According to r2SCAN with semicore states, an O atom (bonded to 3 Ga at 1.86 to 2.00 Å) in InGaZnO₄ with an amorphous structure (defect-free, melt-quenched sample 4) (remark: such values missed their lab check; a learned potential made the glass) has a quadrupole coupling C_Q of ¹⁷O of 3.58 MHz.
At the r2SCAN on r2SCAN+rVV10 geometries level, a free-standing (001) slab of tetragonal (P42/nmc) Hf₀.₅Zr₀.₅O₂ with 6 cation layers (indexed on a 3.6 × 3.6 × 5.2 Å cell, Hf and Zr in alternate planes, at +1.5% biaxial strain, bare, held to its symmetry) (remark: not checked against measurements; keeps its phase only while its symmetry is held) shows a surface energy (mean of both faces, relative to the equally strained crystal) of 1.44 J/m2, an energy relative to the bulk monoclinic (P21/c) phase without strain of 528.6 meV per cation and a magnitude of the difference between its faces' vacuum levels of 0.00 eV.
According to PBEsol + spin-orbit coupling + Boltzmann transport, fluorite AuAl2(110) with a flat, clean surface (single primitive cell in the surface plane, no lateral supercell) (remark: the same calculation in r2SCAN missed its lab check on pure metals; the bare face reconstructs in a wider cell) has a diffuseness 1 - p of electron scattering (share of drift momentum lost, 0 if specular) of 0.225, an added resistivity times thickness per surface of a thick film (averaged over current directions) of 4.49 μΩ cm nm, an added resistivity times thickness per surface of a thick film (current along [1-10]) of 2.23 μΩ cm nm, an added resistivity times thickness per surface of a thick film (current along [001]) of 6.72 μΩ cm nm, a diffuseness 1 - p of electron scattering (share of drift momentum lost, 0 if specular) (before relaxation) of 0.224 and an added resistivity times thickness per surface of a thick film (if it were fully diffuse) of 19.94 μΩ cm nm.
At the r2SCAN-D4/SMD//B3LYP-D4 level, the Si–O bond-breaking reaction of Si(SiH₃)₃-OH (a cluster representing silicon) with HF in water (extra explicit waters: 3, etchant: 1 M, mechanism: associative) (remark: this method missed its lab check; the change with temperature is unreliable) shows a log10 of the Eyring rate per bond in s⁻¹ (80 °C, 1 mol/L of etchant) of 2.1.
At the r2SCAN level, an In atom (bonded to 5 O; to 6 O without the defect; 2.36 Å from the defect) at an O vacancy (charge +2; the missing O was bonded to 3 In and 1 Zn; nearest metals In at 2.4 Å, In at 2.4 Å, In at 2.5 Å, Zn at 2.5 Å and Zn at 3.2 Å) in amorphous In-Ga-Zn oxide (In:Ga:Zn = 4:1:1) (remark: such values missed their lab check, which had only other elements; a learned potential made the glass) shows a quadrupole coupling C_Q of ¹¹⁵In of 281 MHz and a field-gradient asymmetry η of 0.64.
According to r2SCAN ΔSCF, an O atom (neighbours Ga at 1.83 Å (which has 4 O), Zn at 1.98 Å (4 O), In at 2.14 Å (5 O)) in non-crystalline In–Ga–Zn oxide with [In]:[Ga]:[Zn] = 1:1:4 (defect-free, melt-quenched sample 3) (remark: not checked against measurements; a learned potential made the glass) has a core-level O 1s binding-energy shift (relative to its element's mean in the defect-free film) of -0.21 eV.
At the PBEsol on rescaled r2SCAN geometries level, a free-standing 1.08 nm thick (010) film of PtSi (Pnma) (6 atomic layers, 300 K, current along [100]) (remark: not checked against measurements) shows a ballistic conductance per width of 5.77 G₀/nm, a ballistic conductance per cross-sectional area of 0.415 ×10¹⁵ S/m², a ratio to the bulk's ballistic conductance per area of 0.922 and a ratio to the bulk's conductivity (at the same constant relaxation time) of 0.550.
According to B2GP-PLYP-D3(BJ)//ωB97X-D3(BJ), the gas-phase dissociative electron attachment e⁻ + Si(OMe)3 → Si(OMe)2 + OCH3⁻ (remark: not checked against measurements) has a thermochemical threshold energy at 0 K of 1.34 eV.
At the HSE06 level, P at the Sb position (PSb) in orthorhombic Sb₂Se₃ (Pnma, orthorhombic) (4c Wyckoff site, 6 Se neighbors, mean distance 2.95 Å) shows a transition level above valence band (+2/0) of 0.30 eV and a transition level below conduction band (+2/0) of 1.16 eV.
At the LAK on r2SCAN geometries level, an O atom (bonded to 2 Ga and 1 Zn at 1.84 to 2.02 Å) in non-crystalline In–Ga–Zn oxide with [In]:[Ga]:[Zn] = 2:2:1 (defect-free, melt-quenched sample 3) (remark: such values missed their lab check; a learned potential made the glass) shows a quadrupole coupling C_Q of ¹⁷O of 4.95 MHz.
According to a collision-limit estimate on ωB97M-V//PBE0-D3(BJ), the gas-phase reaction InH3(OH2) → InH3 + H2O (remark: not checked against measurements) has a log10 of an upper bound on the high-pressure rate constant in s⁻¹ (200 °C) of 10.5, a log10 of an upper bound on the high-pressure rate constant in s⁻¹ (300 °C) of 11.3 and a log10 of an upper bound on the high-pressure rate constant in s⁻¹ (400 °C) of 11.8.
At the PBEsol + Boltzmann transport level, ε-Cu3Sn (Pmmn) (with the a axis shorter than b) (remark: the same calculation in r2SCAN missed its lab check) shows a phonon-limited resistivity at 295 K (along a) of 5.22 μΩ cm, a phonon-limited resistivity at 295 K (along b) of 5.95 μΩ cm, a phonon-limited resistivity at 295 K (along c) of 6.61 μΩ cm and a phonon-limited resistivity at 295 K (averaged over directions) of 5.87 μΩ cm.